RaSrCdSb2 (010) surface (Cmc2_1), 9.4 Å film / r²SCAN / surface energy 0.54 J/m²
Fe2Ir (100) surface (C2/m), 4.2 Å film / HSE (remark: doubtful: it includes the strain energy of another functional's geometry) / surface energy 2.60 J/m²